r²SCAN run on SmAgO2 (R-3m) finished: shear modulus = 27 GPa, Young's modulus = 75 GPa
DD-r2SCANH with spin-orbit coupling run on zinc blende ZnSe (F-43m) finished: theoretical band gap = 2.75 eV; vs experiment: band gap = 2.8 eV (cubic)
r²SCAN run on strontium subnitride (R-3m) finished: lowest plasma frequency of any direction = 0.95 eV, highest plasma frequency of any direction = 3.13 eV, plasma frequency along a = 3.13 eV, plasma frequency along b = 3.13 eV, plasma frequency along c = 0.95 eV, root-mean-square Fermi velocity = 5.19 10⁵ m/s
r2SCAN with the gap of HSE06, with independent particles run on TiMo(PO4)3 (Cc) finished: film's extinction coefficient k at 633 nm = 0.07, film's refractive index n at 633 nm = 2.20